First-principles data

## gaseous TaO2I, name: iododioxotantalum
ωB97X-D3(BJ) results
E_ZPE: 0.176 eV